According to r2SCAN-L, Sc_In in NaCl-type indium monoarsenide (1 in every 16 substituted) (remark: doubtful: it includes the strain energy of another functional's geometry) has a substitution energy of -2.1 eV.
According to r2SCAN, a (111) slab of dipotassium polonide (K2Po) (Fm-3m, cubic) (19.1 Å thick film) has an ionization potential of 3.6 eV.
At the SOGGA level, FeCo3Ni (R3m) shows a density of states within about 0.4 eV of the Fermi level of 1.184 states/eV per atom, a spin polarisation near the Fermi level of -48.07 % and a largest spin moment on one atom of 2.321 μB.
At the rMS-RPBEl level, Ag_Rh in PtRhFeMg (F-43m, cubic) (1 in every 8 substituted) shows a density of states within about 0.4 eV of the Fermi level of 0.670 states/eV per atom, a spin polarisation near the Fermi level of -61.80 % and a largest spin moment on one atom of 3.367 μB.
At the MACE-MPA-0 (machine-learned potential) level, PtPd3Zr2Si4 (C222, orthorhombic) shows a volume of 16 Å³ per atom.
According to r2SCAN+SOC, a (100) slab of PdSr2Ba3 (Immm, orthorhombic) (8.7 Å thick film) (remark: doubtful: it includes the strain energy of another functional's geometry) has a surface energy of 0.4 J/m².
At the SevenNet-l3i5 (machine-learned potential) level, PbZn3S4 (Pm-3m, cubic) (remark: doubtful: the cell and its end members may not have kept one structure) shows an energy of mixing from PbS and ZnS in the Fm-3m structure of 146.6 meV/atom.
At the MACE-MPA-0 (machine-learned potential) level, a (010) slab of Ni3Pt (C2/m, monoclinic) (3.9 Å thick film) shows a surface energy of 2.1 J/m².
According to HSE06, RhEuSi3 (I4mm, tetragonal) has a density of states within about 0.2 eV of the Fermi level of 0.292 states/eV per atom, a spin polarisation near the Fermi level of 10.82 % and a largest spin moment on one atom of 6.842 μB.
According to r2SCAN+D3(BJ), a sheet of HfPt2S3Se3 (Cm) (1 layer) has a mean electron mass of 0.76 electron masses.
According to PET-OMAD-S (machine-learned potential), MoW4Nb (P3m1, trigonal) has an energy of formation of 0.0 eV per atom.
According to PBEsol, the (100) surface of Rh3Ga (Pmmn) (6.6 Å film) has a surface energy of 1.9 J/m².
At the PBEsol level, Ti substituting for Nb (14-fold site) in Ta2Nb2W7Mo (P3m1) (1 in 6) (remark: doubtful) shows a density of states within about 0.4 eV of the Fermi level of 0.521 states/eV per atom.
According to r2SCAN, Hf3TiBi2P2 (P3m1) has a lattice constant a of 3.798 Å, a lattice constant c of 13.22 Å, a density of 10.69 g/cm³, a mean distance to the nearest neighbour of 2.641 Å and a shortest distance between two atoms of 2.485 Å.
Experiment gives PH4I (P4/nmm) a formation enthalpy of -69.87 kJ/mol, or -0.1207 eV/atom (298 K). At the vdW-DF-C09 level, PH4I (P4/nmm, tetragonal) shows an energy of formation of -0.2 eV per atom.
According to TM, a (11-20) slab of SrNa2O2 (P-3m1, trigonal) (9.4 Å thick film) has an ionization potential of 3.6 eV.
According to PBEsol, a sheet of ZrOTe (P4/nmm, tetragonal) (1L) has an electron affinity of 4.4 eV.
According to r2SCAN, a (100) slab of ThCr2Si2-type Co2SrSi2 (I4/mmm, tetragonal) (7.8 Å thick film) has a surface energy of 1.5 J/m².
According to HSE06, Bi2PtRbCs (Cmcm, orthorhombic) has an energy of formation of -0.5 eV per atom.
According to LDA, a (110) slab of PdRh5 (P4/mmm, tetragonal) (7.6 Å thick film) (remark: doubtful: it includes the strain energy of another functional's geometry) has a surface energy of 2.9 J/m².
According to r2SCAN, As substituting for Si in Heusler MnCo2Si (Fm-3m) (1 in 8) has a lattice constant a of 5.602 Å, a mean distance from the doped site to its 8 nearest neighbours of 2.440 Å and a change in volume per atom of 0.955 %.
At the r2SCAN-L level, TiAlBr2Cl4 (P-1) shows a largest spin moment on one atom of 0.879 μB.
According to r2SCAN+rVV10, neutral V_Co (next to 11 Co and 1 Ge) in Co8Ge (I4/mmm, tetragonal) (supercell size: 27 atoms) has a density of states within about 0.4 eV of the Fermi level of 0.777 states/eV per atom, a spin polarisation near the Fermi level of -63.15 %, a net spin moment of the cell of 40.91 μB and a largest spin moment on one atom of 1.917 μB.
At the r2SCAN level, the (110) surface of Ca2AuBi (Fm-3m) (10.6 Å film) shows a mean distance to the nearest neighbour of 3.137 Å, a distance between the film's outermost nuclei of 8.412 Å and a shortest distance between two atoms of 3.035 Å.
At the HSE06 level, TcSrO3 (C2/m, monoclinic) shows a calculated smallest direct gap of 1.632 eV.
According to r2SCAN+D3(BJ)-ATM, Ta_Zr (site 3 of 3) in Zr3HfS6Se2 (P2/m, monoclinic) (1 in every 6 substituted) has a substitution energy of 2.2 eV.
According to PBEsol, Al2AuCa (Cmcm, orthorhombic) has a lowest optical phonon at the zone centre (negative if imaginary) of 80.53 cm⁻¹.
At the r2SCAN+rVV10 level, Ni3Si (Pm-3m) shows a density of states within about 0.4 eV of the Fermi level of 0.602 states/eV per atom.
At the PBEsol level, Ga4PtRh3Sr2 (P-4m2, tetragonal) shows a density of states within about 0.4 eV of the Fermi level of 0.421 states/eV per atom.
According to r2SCAN+SOC, Y substituting for La in La3CSb (Pm-3m) (1 in 24) has a substitution energy of 0.0 eV.
At the HSE06 level, neutral Y_W in WYN3 (R3c, rhombohedral) (pure-element reservoirs, 40-atom supercell) (remark: doubtful: it includes the strain energy of another functional's geometry) shows a defect formation energy of 3.7 eV.
At the PBEsol level, a (111) slab of Co3Cr (Pm-3m, cubic) (6.0 Å thick film) (remark: doubtful) shows a surface energy of 2.8 J/m².